Compound, Case, Theory, Remark, ⁷⁵As principal hyperfine coupling constant of smallest magnitude [MHz], ⁷⁵As A-tensor principal value (second largest in magnitude) [MHz], Arsenic-75 hyperfine tensor eigenvalue with the largest absolute value [MHz]
gallium(III) arsenide, "silicon–gallium defect pair (Si_As–Ga_As), charge +1, spin 1, about Cs symmetry, nucleus: As with 4 Ga at 2.43 to 2.47 Å, 4.11 Å from the atom with the most spin, mean of 2 alike", HSE06, the ground state is unsure; the isotropic part lacks core polarization; in a test radical the isotropic part was over 25% off the all-electron value, 0.20, -0.86, 29.1